triclinic Ba$_{5}$Nb$_{2}$O$_{17}$Rb$_{3}$TiV [No. 1] by DFT (r2SCAN) => theoretical density 4.79 g/cm^3, decomposition energy ΔE$_{d}$ (compound minus competing phases) 27 meV atom⁻¹, E$_{coh}$ 5.72 eV atom⁻¹
orthorhombic Ag$_{13}$Cu$_{10}$I$_{21}$Te$_{3}$ [No. 25] by r2SCAN+rVV10 => theoretical density 5.96 g/cm^3, decomposition energy ΔE$_{d}$ (compound minus competing phases) 65 meV atom⁻¹, E$_{coh}$ 2.72 eV atom⁻¹, D(E$_{F}$) 0.30 per eV per atom
MgIr3Ge2 [Pnma] by DFT (r2SCAN) => average volume per atom 15.4 Å^3/atom
monoclinic BHg$_{23}$LiMg$_{7}$S$_{32}$ [No. 8] by HSEsol => average volume per atom 23.7 Å^3/atom
tetragonal Cs$_{2}$In$_{2}$Se$_{6}$Si [No. 140] by the study of doping limits (r2SCAN+rVV10, against HSE06's band edges) => p-type dopability limit above the valence band edge 0.91 eV, n-type dopability limit below the conduction-band minimum (CBM) 0.95 eV, higher of the two doping limits, each measured into the gap from its band edge 0.95 eV
CrTi3O8 [Cmmm] by hybrid DFT (HSE06) => calculated band gap 1.87 eV
triclinic Ca$_{4}$O$_{12}$Sn$_{3}$Ti [No. 2] by r2SCAN (on a learned potential's structures, which DFT didn't relax again where its forces were small, with any size correction from that potential's own relaxations) => interstitial Cu migration barrier along the lowest-energy path 0.84 eV
monoclinic Cu$_{2}$MgSSe$_{3}$Si [No. 8] by r2SCANh => average volume per atom 21.0 Å^3/atom
trigonal Pt$_{2}$Rh [No. 164] by r2SCAN+rVV10 => modulus of rigidity (G) 98 GPa, elastic modulus (E) 259 GPa
orthorhombic Ba$_{2}$MnO$_{3}$ [No. 62] by r2SCAN+U => energy gain of the FM state over the most stable alternative spin configuration -27 meV per magnetic atom
tetragonal Cu$_{6}$S$_{2}$Se [No. 92] by hybrid DFT (HSE06) => calculated min. direct gap 1.71 eV
palmierite-type O$_{8}$Sr$_{3}$V$_{2}$ by DFT (r2SCAN) => E$_{ST}$ (electron) 0.85 eV, depth of the electron polaron state below the conduction band minimum 2.04 eV, E$_{ST}$ (electron localised on a metal or metalloid) 0.85 eV
trigonal CsLa$_{2}$O$_{6}$Pa [No. 164] by hybrid DFT (HSE06) => average volume per atom 17.0 Å^3/atom
monoclinic Ir$_{2}$OSc$_{6}$ (001) surface [No. 14] by DFT (r2SCAN) => surface formation energy 1.37 J/m^2
La2SiO5 [P21/c] by DFT (r2SCAN) => theoretical density 5.46 g/cm^3, decomposition energy ΔE$_{d}$ (compound minus competing phases) -35 meV atom⁻¹, E$_{coh}$ 6.95 eV atom⁻¹
SrCeGd11Cu3O24 [No. 1] by DFT (r2SCAN) (remark: the magnetic order is undecided) => largest atomic magnetic moment 6.86 μB, magnetization 0.15 T, energy gain of the FM state over the most stable alternative spin configuration -3 meV per magnetic atom